Simulation summary

| Compound | Symmetry | Functional | Result |
|---|---|---|---|
| orthorhombic YVPt$_2$Sn$_2$ | Pmn2$_1$, #31 | r²SCAN shifted to the HSE06 gap | static index of refraction (electronic only) 4.55; optical dielectric constant 20.7; refractive index at 589 nm 4.69; birefringence in the long-wavelength limit 0.057; birefringence at 589 nm 0.538; optical absorption edge at 1 μm⁻¹ (direct transitions only) 1.27 eV |
| tetragonal CaAg$_2$O$_4$ | I4$_1$/a, #88 | r²SCAN shifted to the HSE06 gap | static index of refraction (electronic only) 2.58; optical dielectric constant 6.64; refractive index at 589 nm 2.83; birefringence in the long-wavelength limit 0.340; birefringence at 589 nm 0.411; optical absorption edge at 1 μm⁻¹ (direct transitions only) 2.72 eV |
| orthorhombic Ca$_3$GaN$_3$ | Cmce, #64 | r²SCAN shifted to the HSE06 gap | static index of refraction (electronic only) 2.30; optical dielectric constant 5.28; refractive index at 589 nm 2.40; birefringence in the long-wavelength limit 0.062; birefringence at 589 nm 0.072; Abbe coefficient 16 |
| tetragonal Ba$_3$SnS$_5$ | I4/mcm, #140 | r²SCAN+rVV10 shifted to the HSE06 gap | static index of refraction (electronic only) 2.27; optical dielectric constant 5.17; refractive index at 589 nm 2.39; birefringence in the long-wavelength limit 0.031; birefringence at 589 nm 0.037; optical absorption edge at 1 μm⁻¹ (direct transitions only) 3.08 eV |
| ordered FrI0.25Br0.75 | Cmmm | r²SCAN shifted to the HSE06 gap + SOC | static index of refraction (electronic only) 1.68; optical dielectric constant 2.82; refractive index at 589 nm 1.71; birefringence in the long-wavelength limit 0.001; birefringence at 589 nm 0.001; Abbe coefficient 31 |
| Rb4At3Br | Cmmm | r²SCAN+rVV10 shifted to the HSE06 gap | static index of refraction (electronic only) 1.75; optical dielectric constant 3.05; refractive index at 589 nm 1.79; birefringence in the long-wavelength limit 0.002; birefringence at 589 nm 0.002; Abbe coefficient 22 |
| Fe2ZrI8 | C2/m | r²SCAN+U+rVV10 shifted to the HSE06 gap | static index of refraction (electronic only) 2.23; optical dielectric constant 4.98; refractive index at 589 nm 2.46; birefringence in the long-wavelength limit 0.158; birefringence at 589 nm 0.285; optical absorption edge at 1 μm⁻¹ (direct transitions only) 2.46 eV |
| rhombohedral Cs$_4$BaF$_6$ | R$\bar{3}$c, #167 | r²SCAN shifted to the HSE06 gap | static index of refraction (electronic only) 1.51; optical dielectric constant 2.27; refractive index at 589 nm 1.52; birefringence in the long-wavelength limit 0.005; birefringence at 589 nm 0.006; Abbe coefficient 77 |
| orthorhombic RbGeON | Pca2$_1$, #29 | r²SCAN shifted to the HSE06 gap | static index of refraction (electronic only) 1.84; optical dielectric constant 3.39; refractive index at 589 nm 1.87; birefringence in the long-wavelength limit 0.033; birefringence at 589 nm 0.037; Abbe coefficient 38 |
| triclinic C$_{18}$H$_{12}$Cl$_3$OP | P$\bar{1}$, #2 | r²SCAN+rVV10 shifted to the HSE06 gap | static index of refraction (electronic only) 1.82; optical dielectric constant 3.33; refractive index at 589 nm 1.87; birefringence in the long-wavelength limit 0.115; birefringence at 589 nm 0.126; Abbe coefficient 22 |
| monoclinic TlY(CO$_3$)$_2$ | C2/c, #15 | r²SCAN shifted to the HSE06 gap | static index of refraction (electronic only) 1.80; optical dielectric constant 3.23; refractive index at 589 nm 1.82; birefringence in the long-wavelength limit 0.129; birefringence at 589 nm 0.137; Abbe coefficient 42 |
| tetragonal Na$_4$PuMo$_4$O$_{16}$ | I4$_1$/a, #88 | r²SCAN shifted to the HSE06 gap | static index of refraction (electronic only) 1.90; optical dielectric constant 3.62; refractive index at 589 nm 1.95; birefringence in the long-wavelength limit 0.009; birefringence at 589 nm 0.009; Abbe coefficient 28 |
| cubic Li$_6$NBr$_3$ | Fm$\bar{3}$m, #225 | r²SCAN shifted to the HSE06 gap | static index of refraction (electronic only) 1.86; optical dielectric constant 3.45; refractive index at 589 nm 1.92; Abbe coefficient 18; optical absorption edge at 1 μm⁻¹ (direct transitions only) 3.53 eV; calculated onset–gap separation (E$_{onset}$ − E$_{gap}$) 0.15 eV |
| hexagonal Ba$_7$SiO$_4$(BO$_3$)$_3$Br | P6$_3$mc, #186 | r²SCAN shifted to the HSE06 gap | static index of refraction (electronic only) 1.80; optical dielectric constant 3.23; refractive index at 589 nm 1.82; birefringence in the long-wavelength limit 0.025; birefringence at 589 nm 0.027; Abbe coefficient 50 |
| triclinic C$_{14}$H$_{11}$ClN$_2$OS | P$\bar{1}$, #2 | r²SCAN+rVV10 shifted to the HSE06 gap | static index of refraction (electronic only) 1.85; optical dielectric constant 3.42; refractive index at 589 nm 1.91; birefringence in the long-wavelength limit 0.290; birefringence at 589 nm 0.332; Abbe coefficient 18 |
| Rb3CaCd2F9 | P-3m1 | r²SCAN shifted to the HSE06 gap | static index of refraction (electronic only) 1.48; optical dielectric constant 2.18; refractive index at 589 nm 1.48; birefringence in the long-wavelength limit 0.000; birefringence at 589 nm 0.000; Abbe coefficient 84 |
| ScNbO4 | Cmmm | r²SCAN shifted to the HSE06 gap | static index of refraction (electronic only) 2.21; optical dielectric constant 4.87; refractive index at 589 nm 2.28; birefringence in the long-wavelength limit 0.269; birefringence at 589 nm 0.305; Abbe coefficient 24 |
| monoclinic K$_2$Ca$_3$Si$_3$O$_{10}$ | C2/c, #15 | r²SCAN shifted to the HSE06 gap | static index of refraction (electronic only) 1.66; optical dielectric constant 2.75; refractive index at 589 nm 1.67; birefringence in the long-wavelength limit 0.004; birefringence at 589 nm 0.004; Abbe coefficient 66 |
| triclinic Sr$_2$WN$_3$ | P$\bar{1}$, #2 | r²SCAN shifted to the HSE06 gap | static index of refraction (electronic only) 2.47; optical dielectric constant 6.08; refractive index at 589 nm 2.77; birefringence in the long-wavelength limit 0.242; birefringence at 589 nm 0.404; optical absorption edge at 1 μm⁻¹ (direct transitions only) 1.87 eV |
| rhombohedral Ca$_4$PdO$_6$ | R$\bar{3}$c, #167 | r²SCAN shifted to the HSE06 gap | static index of refraction (electronic only) 2.12; optical dielectric constant 4.51; refractive index at 589 nm 2.21; birefringence in the long-wavelength limit 0.035; birefringence at 589 nm 0.040; Abbe coefficient 17 |
| monoclinic CaPO$_3$ | P2$_1$/c, #14 | r²SCAN shifted to the HSE06 gap | static index of refraction (electronic only) 1.62; optical dielectric constant 2.62; refractive index at 589 nm 1.63; birefringence in the long-wavelength limit 0.044; birefringence at 589 nm 0.046; Abbe coefficient 58 |
| tetragonal CaPb$_3$Cl$_4$F$_4$ | P4mm, #99 | r²SCAN shifted to the HSE06 gap + SOC | static index of refraction (electronic only) 2.03; optical dielectric constant 4.11; refractive index at 589 nm 2.09; birefringence in the long-wavelength limit 0.091; birefringence at 589 nm 0.106; Abbe coefficient 24 |
| rhombohedral Cu$_3$RhO$_6$ | R3, #146 | r²SCAN shifted to the HSE06 gap | static index of refraction (electronic only) 4.72; optical dielectric constant 22.3; refractive index at 589 nm 3.61; birefringence in the long-wavelength limit 0.172; birefringence at 589 nm 0.768; optical absorption edge at 1 μm⁻¹ (direct transitions only) 1.24 eV |
| trigonal Mn$_2$Sb$_2$O$_7$ | - | r²SCAN+U shifted to the HSE06 gap | static index of refraction (electronic only) 1.94; optical dielectric constant 3.78; refractive index at 589 nm 1.99; birefringence in the long-wavelength limit 0.011; birefringence at 589 nm 0.009; optical absorption edge at 1 μm⁻¹ (direct transitions only) 3.62 eV |